{"compound": "LiAgV2O4F4", "space_group": "P2/c", "method": "r2SCAN + spin-orbit coupling", "valence spin splitting [meV]": 0.00, "valence spin splitting coefficient α [eV Å]": 0.00, "conduction spin splitting [meV]": 0.00, "conduction spin splitting coefficient α [eV Å]": 0.00}
{"compound": "Mg6ZnGa", "space_group": "Amm2", "method": "DFT (r2SCAN)", "energy of formation [eV/atom]": -0.02}
{"compound": "NaLiNbCl6", "space_group": "P-31c", "method": "r2SCAN+rVV10", "site moments (Nb) [μB]": 0.64}
{"compound": "In3Ga7Sn2", "space_group": "P2/m", "method": "DFT (r2SCAN)", "states at the Fermi level [per eV per atom]": 0.43}
{"compound": "BeZnGe2As4", "space_group": "I-42m", "method": "DFT (r2SCAN)", "mean Bader basin volume (Be) [Å³]": 2.6, "mean Bader basin volume (Zn) [Å³]": 15.4, "mean Bader basin volume (Ge) [Å³]": 19.2, "mean Bader basin volume (As) [Å³]": 28.0}
{"compound": "Gd5Bi3", "space_group": "Pnma", "method": "r2SCAN+rVV10", "net moment [μB/atom]": 0.00}
{"compound": "Rb2PbNpS4", "space_group": "P2/m", "method": "hybrid DFT (HSE06)", "calculated band gap [eV]": 1.83}
{"compound": "Sr2SnS3F2", "space_group": "Pnma", "method": "DFT (r2SCAN)", "electron density of states mass [m_e]": 0.82, "effective density of conduction states at 300 K [per cm³]": 1.9e+19, "distance to the next conduction band [eV]": 0.00, "hole mass [m_e]": 2.0, "hole density of states mass [m_e]": 3.1, "effective density of valence states at 300 K [per cm³]": 1.4e+20}
{"compound": "Y4CuC2S", "space_group": "P-6m2", "method": "DFT (r2SCAN)", "energy of formation [eV/atom]": -0.86}
{"compound": "LaAgSn", "space_group": "P63mc", "method": "DFT (r2SCAN)", "volume [Å³/atom]": 26.8}
{"compound": "Li3Sc3GeS8", "space_group": "R-3m", "method": "DFT (r2SCAN)", "electrons per atom (filled shells, Sc 3d)": 1.6, "electrons per atom (filled shells, Ge 4s)": 1.2, "band centre from the valence band top (filled shells, Ge 4s) [eV]": -8.91, "electrons per atom (filled shells, Ge 4p)": 2.2, "electrons per atom (filled shells, S 3p)": 4.8, "band centre from the valence band top (filled shells, S 3p) [eV]": -2.05}
{"compound": "CaYIrGe2", "space_group": "C2/m", "method": "DFT (r2SCAN)", "states at the Fermi level per eV per atom of its element (Ca 3d)": 0.18, "states at the Fermi level per eV per atom of its element (Y 4d)": 0.41, "states at the Fermi level per eV per atom of its element (Ir 5d)": 0.44, "states at the Fermi level per eV per atom of its element (Ge 4s)": 0.017, "states at the Fermi level per eV per atom of its element (Ge 4p)": 0.25}
{"compound": "LaTiAs", "space_group": "P4/nmm", "method": "DFT (r2SCAN)", "nearest neighbours (Ti–As) [Å]": 2.70, "nearest neighbours (La–As) [Å]": 3.09}
{"compound": "Rb3KIn2I6", "space_group": "C2/m", "method": "r2SCAN+rVV10", "volume [Å³/atom]": 45.3}
{"compound": "Mg2Pd4SnSb", "space_group": "R-3m", "method": "DFT (r2SCAN)", "bulk modulus [GPa]": 119}
{"compound": "KTl5Br6", "space_group": "C2/m", "method": "r2SCAN+rVV10", "mean Bader basin volume (K) [Å³]": 21.6, "mean Bader basin volume (Tl) [Å³]": 33.1, "mean Bader basin volume (Br) [Å³]": 40.5}
{"compound": "Sr2SeCl2", "space_group": "R-3m", "method": "r2SCAN + spin-orbit coupling", "valence spin splitting [meV]": 0.00, "valence spin splitting coefficient α [eV Å]": 0.00, "conduction spin splitting [meV]": 0.00, "conduction spin splitting coefficient α [eV Å]": 0.00}
{"compound": "VHTe2", "space_group": "R3m", "method": "hybrid DFT (HSE06)", "calculated least direct gap [eV]": 1.74, "calculated band gap with spin-orbit coupling [eV]": 1.21, "calculated least direct gap with spin-orbit coupling [eV]": 1.58}
{"compound": "CuIn2Se3S", "space_group": "P1", "method": "r2SCAN+rVV10", "resistivity times mean free path along worst axis [×10⁻¹⁶ Ω m²]": 27.4}
{"compound": "Cs2LaLuS4", "space_group": "P-3m1", "method": "r2SCAN+rVV10 shifted to the HSE06 gap", "refractive index at long wavelengths": 2.18, "electronic permittivity": 4.73, "refractive index at 589 nm": 2.27, "birefringence at long wavelengths": 0.058, "birefringence at 589 nm": 0.072, "Abbe number": 15}
{"compound": "NaPaNp2O8", "space_group": "C2", "method": "DFT (r2SCAN)", "nearest neighbours (Np–O) [Å]": 2.00, "nearest neighbours (Pa–O) [Å]": 2.15, "nearest neighbours (Na–O) [Å]": 2.35}
{"compound": "Ti6CrIr5", "space_group": "Cmmm", "method": "DFT (r2SCAN)", "field gradient Vzz (Cr) [×10²¹ V/m²]": 2.84, "field gradient's asymmetry (Cr)": 0.10, "quadrupole coupling size (Cr) [MHz]": 10.3, "highest NQR line (Cr) [MHz]": 5.16}
{"compound": "Sr2Sn", "space_group": "Pnma", "method": "DFT (r2SCAN)", "field gradient Vzz (Sn) [×10²¹ V/m²]": 1.88, "field gradient's asymmetry (Sn)": 0.41}
{"compound": "n = 2 Ruddlesden–Popper Ba3Hf2S7", "method": "r2SCAN+rVV10 shifted to the HSE06 gap", "refractive index at 589 nm (across c)": 2.85, "refractive index at 589 nm (along c)": 2.83}
{"compound": "SrMg3Ag2", "space_group": "C2/m", "method": "DFT (r2SCAN)", "unscreened plasma energy of free electrons [eV]": 4.73, "least unscreened plasma energy over polarisations [eV]": 3.71, "lowest plasmon [eV]": 9.32, "plasmonic quality −ε1/ε2 at 633 nm": 2.3, "sunlight absorbed by an opaque piece [%]": 18, "daylight through a 10 nm film [%]": 43}
{"compound": "Ti4Ta2Al3C3", "space_group": "C2/c", "method": "DFT (r2SCAN)", "electrons per atom (filled shells, C 2p)": 3.3, "band centre from the Fermi level (filled shells, C 2p) [eV]": -4.00}
{"compound": "Tl2OsCl4F2", "space_group": "C2/m", "method": "r2SCAN+rVV10", "volume [Å³/atom]": 22.5}
{"compound": "cubic perovskite CsHgF3", "method": "DFT (r2SCAN)", "elastic constant (C11) [GPa]": 98.1, "elastic constant (C12) [GPa]": 41.3, "elastic constant (C44) [GPa]": 14.5}
{"compound": "CdMn2O4", "space_group": "I41/amd", "method": "r2SCAN+U", "mean electron mass [m_e]": 1.10}
{"compound": "K2Mn3(HPO3)4", "space_group": "R-3m", "method": "r2SCAN+U", "hole mass (in the ab plane) [m_e]": 18}
{"compound": "CsErGeSe3", "space_group": "P21/m", "method": "r2SCAN+rVV10", "mean Bader charge (Cs) [e]": 0.80, "mean Bader charge (Er) [e]": 1.89, "mean Bader charge (Ge) [e]": 0.58, "mean Bader charge (Se) [e]": -1.09}
{"compound": "Mn4B2S6O25", "space_group": "P-3", "method": "r2SCAN+U", "nearest neighbours (B–O) [Å]": 1.35, "nearest neighbours (S–O) [Å]": 1.46, "nearest neighbours (Mn–O) [Å]": 2.11}